- antifluorite Li2S (Fm-3m): DFT-PBE elastic constant C44 33.37 GPa, Poisson's ratio (Hill average) 0.182, longitudinal speed of sound in a polycrystal 7.200 km/s, transverse speed of sound in a polycrystal 4.490 km/s, elastic Debye temperature 590.5 K
- trigonal AgHgClBr (P3m1): PET-OMat-S (machine-learned potential) elastic constant C44 1.25 GPa, Poisson's ratio (Hill average) 0.465, longitudinal speed of sound in a polycrystal 1.990 km/s, transverse speed of sound in a polycrystal 0.512 km/s, elastic Debye temperature 54.29 K
- Co2PdSi6 (P-3m1): MACE-MPA-0 (machine-learned potential) elastic constant C44 55.42 GPa
- tetragonal TiMoC2 (P4/mmm): PET-OMAD-S (machine-learned potential) elastic constant C44 118.7 GPa, Poisson's ratio (Hill average) 0.269, longitudinal speed of sound in a polycrystal 8.308 km/s, transverse speed of sound in a polycrystal 4.673 km/s, elastic Debye temperature 718.6 K
- rhombohedral graphite (C), initial space group R-3m, form 2: GFN1-xTB (tight binding) elastic constant C44 1.07 GPa, energy relative to the R-3m (form 1) structure -1.05 meV/atom, Poisson's ratio (Hill average) 0.246 [observed: C (diamond, Fd-3m): Poisson's ratio = 0.068 (treated as isotropic solid)]
- trigonal ordered Hg0.5Zn0.5S (P3m1): PET-OMat-S (machine-learned potential) elastic constant C44 22.53 GPa
- trigonal Sc2YN3 (P-3m1): PET-OMat-S (machine-learned potential) elastic constant C44 133.2 GPa
- rhombohedral ScInO3 (R-3): SevenNet-0 (machine-learned potential) elastic constant C44 62.85 GPa, Poisson's ratio (Hill average) 0.329, longitudinal speed of sound in a polycrystal 6.654 km/s, transverse speed of sound in a polycrystal 3.356 km/s, elastic Debye temperature 480.9 K